First-principles data

According to DFT (r2SCAN), a nanosheet of W3Te2S4 has an electron affinity of 3.68 eV. According to DFT (r2SCAN), the point defect B_{N} (next to 2 Ti and 4 Zr) in tetragonal ZrTi2CN2 in I4mm (1 in 10) has a lattice constant a of 3.134 Å, a lattice constant c of 13.30 Å, a mean distance from the doped site to its 6 nearest neighbours of 2.250 Å and a change in volume per atom of 1.359 %.